Calculated properties

| Crystal | Case | Theory | Remark | E_B(Ir 4f7/2) (E_F = 0, calibrated to one experimental line) [eV] | Binding energy offset of the iridium 4f7/2 photoemission peak from the substrate's own peak [eV] |
|---|---|---|---|---|---|
| (2×2)-O_fcc/Ir(111) at θ_O = 0.25 | surface Ir atom (bonded to O and 9 Ir, and to O of the adsorbate; 1.1 Å below the adsorbate-free surface's top heavy atom; one of 2 alike) beside intact adsorbed HCHO, θ = 0.98 nm⁻² | RPBE ΔSCF on r2SCAN+rVV10 geometries | at best metastable, as a reacted form is lower | 61.03 | 0.22 |